First-principles data

Crystal  Symmetry  Theory  Frequency ω of the strongest infrared-active mode [1/cm]  Maximum IR mode intensity [km/mol]  sum of IR intensities [km/mol]  Highest polar longitudinal optical phonon frequency [1/cm]
tetragonal GeHfO₄  #141  DFT (r2SCAN)  717  1991  5045  905
orthorhombic MnMoN₂  #57  r²SCAN and PBEsol+U  529  439  1920  667
O'3-NaNiO₂  #12  r²SCAN+U and HSE06  551  914  1691  689
monoclinic B₂Ba₂O₆Zn  #12  DFT (r2SCAN)  1192  2664  8195  1331
tetragonal BaF₁₁LiZr₂  #87  DFT (r2SCAN)  231  914  5182  619
monoclinic AgF₁₁PdZr₂  #12  r²SCAN and HSE06  427  1520  5714  671
delafossite CuCoO2  R-3m  r²SCAN+U  618  1155  1395  766
triclinic AlFeO₈W₂  #2  r²SCAN+U and HSE06  603  1843  14780  846
monoclinic F₅Mg₄N  #12  DFT (r2SCAN)  563  583  3610  707
tetragonal As₄BeCdSn₂  #82  r²SCAN+rVV10 and r²SCAN  443  667  1708  488
hexagonal MoS₄Se₂W₂  #187  r²SCAN+rVV10 and r²SCAN  294  97.7  116  433
tetragonal La₂Mo₃O₁₂  #113  DFT (r2SCAN)  833  4150  15416  987
orthorhombic Ba₃MoN₄  #61  DFT (r2SCAN)  704  1317  8095  861
cubic BKMgO₃  #198  DFT (r2SCAN)  1334  1645  2939  1392
orthorhombic Ca₃Ge₂Sr  #26  DFT (r2SCAN)  103  271  2058  225
Zn4CoO5  P3m1  r²SCAN+U and PBEsol+U  399  2300  5049  567
orthorhombic AsPSr₂Zn  #36  r²SCAN+rVV10 and r²SCAN  250  467  1825  295
triclinic Ba₂Cu₂F₁₂V  #2  r²SCAN+U and HSE06  531  779  4886  696
monoclinic AgAsO₅Sn  #15  DFT (r2SCAN)  763  988  4840  878
orthorhombic HfMnO₈Sb₂  #65  r²SCAN+U and HSE06  364  2883  10421  826
triclinic F₆FeNb  #2  r²SCAN+U and HSE06  534  813  2945  670
rhombohedral MgO₂V  #166  PBEsol+U  439  1377  2232  665
cubic Ba₆S₈Zr  #225  r²SCAN+rVV10 and r²SCAN  200  2210  6229  285
orthorhombic CaCuO₃Sr  #44  r²SCAN and HSE06  399  579  3425  660
cubic F₄LiSb  #198  DFT (r2SCAN)  520  480  2056  646
CsErS2  P63/mmc  r²SCAN+rVV10 and r²SCAN  178  1063  1393  297
K2PuCl6  P-1  r²SCAN+rVV10 and HSE06  277  223  1015  307
orthorhombic Li₂O₆PV  #33  DFT (r2SCAN)  1109  715  6980  1180
monoclinic Al₇N₈Sc  #8  DFT (r2SCAN)  655  3636  17691  894
Sr4CoMn2O9  P1  r²SCAN+U and HSE06  389  930  11422  725
BaSr2F6  I4/mmm  DFT (r2SCAN)  205  1197  1927  373
orthorhombic SiSe2  Ibam  r²SCAN+rVV10 and r²SCAN  377  746  903  475